First-principles data

[PW91] Li2NbSbO6 [R3], lattice fixed to that of Li2NbBiO6: calculated band gap = 2.63 eV
[HSE06@PBE] MgZnO2 (magnesium zinc oxide) [R3m], at p = 6 GPa: calculated band gap = 3.49 eV [expt.: Mg0.5Zn0.5O (alloy): band gap 4.5 eV (film, metastable solid solution)]